Simulation summary

Ba3 Co1 Cu2 La6 in P-31m / DFT (PBEsol) / formation energy 0.1 eV atom⁻¹